Crystal; Space group; System; Method; Remark; Result
Al3As2Sb; P3m1; -0.5% biaxial strain in the (0001) plane; r2SCAN; -; lowest optical phonon at the zone centre (negative if imaginary) 39.46 cm⁻¹
orthorhombic As1 Ga3 Sb2; Imm2; -; PET-OMAD-S (machine-learned potential); without LO-TO splitting; highest zone-center phonon frequency 246 cm⁻¹
Pb5C4Ge; R3m; at 0.5 GPa; PBEsol; -; volume 20.6 Å³ per atom
tetragonal rhenium molybdenum oxide ReMoO6; P4/mmm; (001) plane strained biaxially by +1.6%; PBEsol; -; "density of states within about 0.2 eV of the Fermi level 0.164 states/eV per atom; mean in-plane stress, positive in tension 9.658 GPa"